Calculations on ordered Mg0.2Cd0.8Se [I-4, tetragonal] with GGA-PBEsol (remark: doubtful) yield a mean electronic dielectric constant ε_∞ of 7.069 and an isotropically averaged refractive index n(λ → ∞) of 2.659.
With r²SCAN, we obtain for chalcopyrite ZnGeAs2 [I-42d] (+0.8% uniaxial strain along [100]) a ΔE vs. the undeformed cell of 0.368 meV per atom and a stress along the uniaxial loading direction (positive for tension) of 0.658 GPa.
Calculations on Zn2TlRbP2 [P-3m1, trigonal] with MS-B86bl yield an average volume per atom of 25.4 A^3/atom.
Calculations on Rh2NpGe2 [I4/mmm, tetragonal] (+0.5% equibiaxial strain in (110)) with GGA-PBEsol yield an ε_⊥ (normal to the (110) plane) of -0.286 %.
Calculations on Sr2Zn4Ga3Sn [P-4m2] (at 2 GPa) with r²SCAN yield a ΔV/V_0 of -3.291 %.
With optB88-vdW, we obtain for MoSiO2 [P3m1, trigonal] (under 4 GPa pressure) a calculated band-gap energy of 0.00 eV.
Calculations on GaRhLa [P-62m, hexagonal] with MACE-MPA-0 (machine-learned potential) (remark: without LO-TO splitting) yield a maximum zone-center phonon frequency (no LO-TO splitting) of 167 cm⁻¹.
With SCAN+rVV10, we obtain for ordered HgSe0.5Te0.5 [I212121, orthorhombic] (remark: doubtful: it includes the strain energy of another functional's geometry) a formation energy from the elements of -0.15 eV/atom.
With HSE, we obtain for In2Ta3Te6 [R32, rhombohedral] a calculated band-gap energy of 0.00 eV.
With r²SCAN, we obtain for SnIn5Sb2AsTe [P1, triclinic] (+3% equibiaxial strain in (001)) a ΔE vs. the undeformed cell of 12.56 meV per atom and a mean biaxial stress (tension positive) of 1.943 GPa.
Calculations on NbTaBi2O8 [P2/c, monoclinic] (in the Bi2TaVO8 lattice) with HSE yield a calculated E_g^dir of 4.482 eV.
Calculations on Ni3Au2AgIn2 [Amm2] (on the lattice of Ni3Au2AgBi2) with r²SCAN yield an electronic DOS in a window of about ±0.2 eV centered on the Fermi energy of 0.682 states/eV per atom.
Calculations on CsHTe [P21/m, monoclinic] (under 2 GPa pressure) with PET-OMat-S (machine-learned potential) yield an average volume per atom of 31.7 A^3/atom.
Calculations on InGa2BSb4 [R3m] with HSE yield an average volume per atom of 27.5 A^3/atom.
Calculations on InPt3 [I4/mmm, tetragonal] (+2.4% uniaxial deformation along [110], cell otherwise fixed) with r²SCAN yield an electronic DOS in a window of about ±0.2 eV centered on the Fermi energy of 0.852 states/eV per atom, a ⟨v_F⟩ of 3.502 10⁵ m/s, a ΔE vs. the undeformed cell of 7.727 meV per atom and a stress along the uniaxial loading direction (positive for tension) of 5.982 GPa.
Calculations on AlIn3N2Sb2 [Amm2, orthorhombic] with PET-OMat-S (machine-learned potential) yield an average volume per atom of 23.2 A^3/atom.